{"formula": "BeOs2Re4B2", "sg": "Pbcn", "xc": "DFT (r2SCAN)", "calculated density [g/cm³]": 18.39, "energy relative to competing phases [meV per atom]": 128, "cohesive energy of the solid [eV atom⁻¹]": 7.11, "N(E_F) [per eV per atom]": 0.50}
{"formula": "WB6", "sg": "C2221", "xc": "DFT-PBE", "calculated density [g/cm³]": 7.51, "cohesive energy of the solid [eV atom⁻¹]": 6.63, "N(E_F) [per eV per atom]": 0.02}
{"formula": "zinc-blende magnesium monoxide", "xc": "DFT (r2SCAN)", "calculated density [g/cm³]": 2.82, "cohesive energy of the solid [eV atom⁻¹]": 5.10, "measured": "MgO (Fm-3m): cohesive energy 242 kcal/mol (heat of vaporization); MgO (periclase, Fm-3m): density 3.6 g/cm³ (specific gravity)"}
{"formula": "FeSr2GeO5", "sg": "Cc", "xc": "r2SCAN+U", "calculated density [g/cm³]": 4.93, "energy relative to competing phases [meV per atom]": 112}
{"formula": "MoW3Si8", "sg": "P4/mmm", "xc": "DFT (r2SCAN)", "calculated density [g/cm³]": 9.00, "energy relative to competing phases [meV per atom]": -1, "cohesive energy of the solid [eV atom⁻¹]": 5.93, "N(E_F) [per eV per atom]": 0.06}
{"formula": "MnWO4", "sg": "I41md", "xc": "r2SCAN+U", "calculated density [g/cm³]": 7.17, "energy relative to competing phases [meV per atom]": 95, "measured": "MnWO4 (huebnerite, P2/c): density 7 g/cm³"}
{"formula": "LiGaI4", "sg": "P21/c", "xc": "r2SCAN+rVV10", "calculated density [g/cm³]": 4.50, "energy relative to competing phases [meV per atom]": -28, "cohesive energy of the solid [eV atom⁻¹]": 2.59}
{"formula": "RbMoO3", "sg": "Pm-3m", "xc": "DFT (r2SCAN)", "calculated density [g/cm³]": 6.11, "energy relative to competing phases [meV per atom]": 101, "cohesive energy of the solid [eV atom⁻¹]": 5.10, "N(E_F) [per eV per atom]": 0.22}